## Sr2GeSbAs [P21/m]
r²SCAN+rVV10 results
real part of the dielectric function at 633 nm: 12
imaginary dielectric function ε_2(633 nm): 7.2

## Ti4GaC2As [P-6m2]
r2SCAN results
closest Ti–C contact distance: 2.13 Å
closest Ti–As contact distance: 2.62 Å
closest Ti–Ga contact distance: 2.83 Å

## C3H6ClN3O4 [Cmc2_1]
r²SCAN+rVV10 results
closest H–N contact distance: 1.03 Å
closest C–H contact distance: 1.09 Å
closest O–N contact distance: 1.21 Å
closest C–N contact distance: 1.51 Å
closest H–Cl contact distance: 2.03 Å

## Li3CrNp2Se6 [C2/m]
r2SCAN results
closest Cr–Se contact distance: 2.62 Å
closest Li–Se contact distance: 2.65 Å
closest Np–Se contact distance: 2.90 Å